Calculated properties

* Ca8Zn2Al in Immm: DFT-r2SCAN average atomic basin volume of calcium from Bader analysis 19.8 Å^3, average atomic basin volume of zinc from Bader analysis 62.0 Å^3, average atomic basin volume of aluminum from Bader analysis 64.8 Å^3
* Ba3CoO5 in I4/mcm, #140: r2SCAN+U average atomic basin volume of barium from Bader analysis 23.2 Å^3, average atomic basin volume of cobalt from Bader analysis 8.8 Å^3, average atomic basin volume of oxygen from Bader analysis 15.3 Å^3
* YPdPtSn in F-43m, #216: DFT-r2SCAN average atomic basin volume of yttrium from Bader analysis 13.6 Å^3, average atomic basin volume of palladium from Bader analysis 19.9 Å^3, average atomic basin volume of platinum from Bader analysis 24.0 Å^3, average atomic basin volume of tin from Bader analysis 19.7 Å^3
* Y8Ge5S in I-4, #82: DFT-r2SCAN average atomic basin volume of yttrium from Bader analysis 17.1 Å^3, average atomic basin volume of germanium from Bader analysis 34.5 Å^3, average atomic basin volume of sulfur from Bader analysis 28.9 Å^3
* VWFe2 in P4/mmm, #123: DFT-r2SCAN average atomic basin volume of vanadium from Bader analysis 10.4 Å^3, average atomic basin volume of tungsten from Bader analysis 16.4 Å^3, average atomic basin volume of iron from Bader analysis 12.9 Å^3
* La6NiIr2Pt in R3, #146: DFT-r2SCAN average atomic basin volume of lanthanum from Bader analysis 28.4 Å^3, average atomic basin volume of nickel from Bader analysis 27.0 Å^3, average atomic basin volume of iridium from Bader analysis 34.3 Å^3, average atomic basin volume of platinum from Bader analysis 33.7 Å^3
* V14Al in P42/mnm, #136: DFT-r2SCAN average atomic basin volume of vanadium from Bader analysis 13.6 Å^3, average atomic basin volume of aluminum from Bader analysis 14.6 Å^3
* PdAg2Au4 in Cmmm, #65: DFT-r2SCAN average atomic basin volume of palladium from Bader analysis 15.1 Å^3, average atomic basin volume of silver from Bader analysis 17.6 Å^3, average atomic basin volume of gold from Bader analysis 17.8 Å^3
* Cs2CuSb in Cmcm, #63: r2SCAN+rVV10 average atomic basin volume of cesium from Bader analysis 40.5 Å^3, average atomic basin volume of copper from Bader analysis 26.1 Å^3, average atomic basin volume of antimony from Bader analysis 49.1 Å^3
* Zr5Fe4Cu in P4/mmm, #123: DFT-r2SCAN average atomic basin volume of zirconium from Bader analysis 15.0 Å^3, average atomic basin volume of iron from Bader analysis 18.5 Å^3, average atomic basin volume of copper from Bader analysis 18.9 Å^3
* UCr4C4 in I4/m: DFT-r2SCAN average atomic basin volume of uranium from Bader analysis 16.4 Å^3, average atomic basin volume of chromium from Bader analysis 9.4 Å^3, average atomic basin volume of carbon from Bader analysis 10.9 Å^3
* Fe3Nb(PO4)6 in R3, #146: r2SCAN+U average atomic basin volume of iron from Bader analysis 7.3 Å^3, average atomic basin volume of niobium from Bader analysis 8.8 Å^3, average atomic basin volume of phosphorus from Bader analysis 2.8 Å^3, average atomic basin volume of oxygen from Bader analysis 16.3 Å^3